Task: estimate the r2SCAN ΔSCF result for a Ga atom (neighbours O at 1.86, 1.87, 1.89, 1.92 and 2.13 Å; nearest metal Ga at 2.88 Å; 2.5 Å from the defect) at interstitial H (charge +1; as a hydroxyl; nearest metals Ga at 2.5 Å, In at 2.6 Å, In at 2.7 Å, In at 2.9 Å and Ga at 2.9 Å) in amorphous InGaZnO4 (remark: not checked against measurements; a learned potential made the glass; includes a lasting rearrangement of the glass; without the cell's charged background, about 0.2 eV higher per unit of positive charge).
Answer: core-level Ga 2p binding-energy shift (relative to its element's mean in the defect-free film) 0.08 eV